DFT results

orthorhombic Cu2ZnO3 [Immm, No. 71]
functional: PBEsol
electronic DOS in a window of about ±0.2 eV centered on the Fermi energy: 0.597 states/eV per atom

trigonal NbReSSe3 [P3m1, No. 156]
functional: LDA
electronic DOS in a window of about ±0.2 eV centered on the Fermi energy: 0.747 states/eV per atom
highest spin moment of any atom: 0.000 Bohr magnetons

orthorhombic MnNi2Cu [Cmmm, No. 65]
functional: LDA
remark: not the ground state
electronic DOS in a window of about ±0.2 eV centered on the Fermi energy: 1.099 states/eV per atom
Fermi velocity averaged over the Fermi surface: 2.573 10⁵ m/s
highest spin moment of any atom: 2.069 Bohr magnetons

Hf2P3I3 [Pm], -0.8% biaxial strain in the (001) plane
functional: LDA
electronic DOS in a window of about ±0.2 eV centered on the Fermi energy: 0.200 states/eV per atom

HfZrSe2Te2 [P-3m1], +3% biaxial strain in the (0001) plane, other dimensions held
functional: rev-vdW-DF2
electronic DOS in a window of about ±0.2 eV centered on the Fermi energy: 0.258 states/eV per atom
total energy per atom referenced to zero strain: 15.99 meV atom⁻¹
mean in-plane stress (negative in compression): 2.819 GPa

orthorhombic GaAlNAs [Pmm2, No. 25], [001] axis strained uniaxially by -3%
functional: SCAN
electronic DOS in a window of about ±0.2 eV centered on the Fermi energy: 0.087 states/eV per atom

L21 Co2MnGa
functional: PBE
electronic DOS in a window of about ±0.2 eV centered on the Fermi energy: 0.589 states/eV per atom
Fermi velocity averaged over the Fermi surface: 2.013 10⁵ m/s
spin polarization near EF: 67.84 %
Hill shear modulus: 87.25 GPa
aggregate Young's modulus Y (VRH): 227.3 GPa
elastic stiffness constant C11: 247.2 GPa

orthorhombic VOSe [Cmmm, No. 65]
functional: PBEsol
electronic DOS in a window of about ±0.2 eV centered on the Fermi energy: 0.464 states/eV per atom
spin polarization near EF: 67.53 %
highest spin moment of any atom: 1.381 Bohr magnetons

MnTe [P63/mmc]
functional: PBEsol
remark: doubtful
electronic DOS in a window of about ±0.2 eV centered on the Fermi energy: 0.407 states/eV per atom

Ni3Cu3Sn2 [Amm2], +0.75% biaxial strain in the (001) plane
functional: PBEsol
electronic DOS in a window of about ±0.2 eV centered on the Fermi energy: 0.517 states/eV per atom
total energy per atom referenced to zero strain: 1.007 meV atom⁻¹
mean in-plane stress (negative in compression): 1.756 GPa

rhombohedral RuNi [R-3m, No. 166], (0001) in-plane biaxial strain of -0.75%
functional: PBE
electronic DOS in a window of about ±0.2 eV centered on the Fermi energy: 1.359 states/eV per atom
Fermi velocity averaged over the Fermi surface: 3.598 10⁵ m/s
total energy per atom referenced to zero strain: 2.667 meV atom⁻¹
mean in-plane stress (negative in compression): -4.355 GPa

TiZrCN [R3m]
functional: TPSS
electronic DOS in a window of about ±0.2 eV centered on the Fermi energy: 0.306 states/eV per atom
Fermi velocity averaged over the Fermi surface: 6.597 10⁵ m/s